Simulation summary

According to SG4, Zr4SbC2As in P-6m2 has a formation energy per atom of -1.00 eV/atom. At the LDA level, GeSi2 in Imma (at a pressure of 6 GPa) shows a calculated E_g^dir of 0.743 eV.